First-principles data

HSE run on Mg2Pt6B (Fm-3m), Ca substituting for Mg, 1 in 8 finished: density of states N(E) averaged over approximately E_F ± 0.4 eV = 0.373 states/eV per atom
MS-B86bl run on Mg7In (C2/m), Ag substituting for In, 1 in 4 finished: density of states N(E) averaged over approximately E_F ± 0.4 eV = 0.408 states/eV per atom
HSE run on tetragonal Nb4N3, Mg at the Nb position (Mg(Nb)) (5-fold site), 25% Mg finished: density of states N(E) averaged over approximately E_F ± 0.4 eV = 0.194 states/eV per atom
GGA-PBEsol run on La2Ni3Zn5 (P-4m2), neutral Ni vacancy (V(Ni)) (5-fold site), 30-atom cell finished: density of states N(E) averaged over approximately E_F ± 0.4 eV = 0.643 states/eV per atom
r²SCAN run on HfRhCuZn (F-43m) finished: density of states N(E) averaged over approximately E_F ± 0.4 eV = 0.582 states/eV per atom
r²SCAN run on NiZnGa (Pmmm), neutral native Zn interstitial (Zn(i)), 36-atom cell finished: density of states N(E) averaged over approximately E_F ± 0.4 eV = 0.355 states/eV per atom
r²SCAN run on Zr3Ti3GaSb2 (P-62m), neutral Ti-on-Sb antisite, 27-atom cell finished: density of states N(E) averaged over approximately E_F ± 0.4 eV = 0.738 states/eV per atom
HSE12 run on Ca3Ni2Sn4 (C2/m), Al substituting for Sn (9-fold site), 1 in 16 finished: density of states N(E) averaged over approximately E_F ± 0.4 eV = 0.335 states/eV per atom
LDA run on Sr2Pt5Ag5 (Pmmm), Cu at the Ag position (Cu(Ag)) (12-fold site), 1 in 10 finished: density of states N(E) averaged over approximately E_F ± 0.4 eV = 0.398 states/eV per atom
vdW-DF3-opt1 run on Ti4SbN2S (P-6m2), neutral C at an interstitial site (C(i)), 32-atom cell finished: density of states N(E) averaged over approximately E_F ± 0.4 eV = 0.468 states/eV per atom
HSE12s run on LaRh2Pt3 (Cmmm) finished: density of states N(E) averaged over approximately E_F ± 0.4 eV = 0.526 states/eV per atom
GGA-PBEsol run on ScCuGe (P31m), Si at the Ge position (Si(Ge)) (next to 3 Cu and 6 Sc), 1 in 9 finished: density of states N(E) averaged over approximately E_F ± 0.4 eV = 0.230 states/eV per atom
HSE run on TiCuSb (I4/mmm), neutral Cu vacancy (V(Cu)), 30-atom cell finished: density of states N(E) averaged over approximately E_F ± 0.4 eV = 0.435 states/eV per atom
GGA-PBEsol run on NbCoAl5 (P4/mmm), neutral Nb-on-Co antisite defect (Nb(Co)), 28-atom cell finished: density of states N(E) averaged over approximately E_F ± 0.4 eV = 0.533 states/eV per atom
HSE run on SrCa6Mg2 (P4/mmm) finished: density of states N(E) averaged over approximately E_F ± 0.4 eV = 0.856 states/eV per atom
HSE run on Pd5BiSe (P4/mmm), neutral Pd-on-Bi antisite defect (Pd(Bi)), 28-atom cell (remark: doubtful: the average over energy may be far from the value at the Fermi level itself, and can even change the other way) finished: density of states N(E) averaged over approximately E_F ± 0.4 eV = 0.472 states/eV per atom
GGA-PBEsol run on Sc4Ir3Ag (R-3m) finished: density of states N(E) averaged over approximately E_F ± 0.4 eV = 0.470 states/eV per atom
HSE run on TaMo2 (I4/mmm), Pb substituting for Mo, 1 in 18 finished: density of states N(E) averaged over approximately E_F ± 0.4 eV = 0.464 states/eV per atom
r²SCAN run on TaNb7N5 (Amm2), neutral H at an interstitial site (H(i)), 26-atom cell finished: density of states N(E) averaged over approximately E_F ± 0.4 eV = 0.515 states/eV per atom
BEEF-vdW run on Ca2Rh3PtSn4 (P-4m2), neutral Ca vacancy (V(Ca)), 30-atom cell finished: density of states N(E) averaged over approximately E_F ± 0.4 eV = 0.570 states/eV per atom
r²SCAN run on Mg5Rh6Bi (Cmmm) finished: density of states N(E) averaged over approximately E_F ± 0.4 eV = 0.353 states/eV per atom
HSE run on NiGa4Al (I4/mcm) (remark: doubtful) finished: density of states N(E) averaged over approximately E_F ± 0.4 eV = 0.164 states/eV per atom
GGA-PBEsol run on ZrFeCo4 (F-43m), neutral Fe-on-Co antisite defect (Fe(Co)), 24-atom cell finished: density of states N(E) averaged over approximately E_F ± 0.4 eV = 1.194 states/eV per atom, spin polarisation near the Fermi level = -58.67 %, total spin magnetic moment of the cell = 30.42 Bohr magnetons, largest on-site spin moment = 2.796 Bohr magnetons
MS1 run on cubic perovskite BaMoO3 (Pm-3m), As at the O position (As(O)), 1 in 24 finished: density of states N(E) averaged over approximately E_F ± 0.4 eV = 0.382 states/eV per atom